Simulation summary

With LAK on r2SCAN geometries, we obtain for an In atom (neighbours O at 2.06, 2.06, 2.10, 2.16 and 2.35 Å; nearest metal Ga at 3.17 Å; 6.18 Å from the defect) at an O vacancy (charge +1; the missing O was bonded to 1 In, 1 Ga and 2 Zn; nearest metals Ga at 2.0 Å, In at 2.1 Å, Zn at 2.7 Å, Zn at 2.8 Å and In at 3.3 Å) in amorphous InGaZnO4 of low density (4.75 g/cm³) (remark: not checked against measurements; a learned potential made the glass; the isotropic part lacks core polarization; this form is never the stable one in HSE06) an isotropic hyperfine interaction with the indium-115 nucleus of 77.4 MHz, a smallest-magnitude eigenvalue of the In-115 hyperfine matrix of 74.8 MHz, a middle eigenvalue of the In-115 hyperfine matrix (ordered by magnitude) of 75.0 MHz and a largest-magnitude principal value of the ¹¹⁵In hyperfine tensor of 82.5 MHz.
With r2SCAN, we obtain for an In atom (neighbours O at 2.00, 2.11, 2.23 and 2.38 Å; H at 2.08 Å; nearest metal Zn at 2.88 Å; 2.03 Å from the defect) at an O vacancy holding one H (charge 0; as H on metal; the missing O was bonded to 3 In; nearest metals In at 2.0 Å, In at 2.0 Å, In at 2.3 Å, Zn at 2.8 Å and Zn at 3.0 Å) in In-Ga-Zn oxide (amorphous, 4:2:3 metal atomic ratio) (remark: not checked against measurements; a learned potential made the glass; it may ionize in a larger cell; this method's Ga and In couplings were 30 to 70% too small in two measured radicals; the isotropic part lacks core polarization; this form is never the stable one in HSE06) an isotropic hyperfine interaction with the indium-115 nucleus of 302 MHz, a smallest-magnitude eigenvalue of the In-115 hyperfine matrix of 263 MHz, a middle eigenvalue of the In-115 hyperfine matrix (ordered by magnitude) of 274 MHz and a largest-magnitude principal value of the ¹¹⁵In hyperfine tensor of 370 MHz.